Simulation summary

crystal; symmetry; system; functional; magnetic moment [μB per atom]
intermetallic CrCu8(1 1 0) slab; I4/mmm; 10.8 Å thin film; r²SCAN+rVV10; 0.46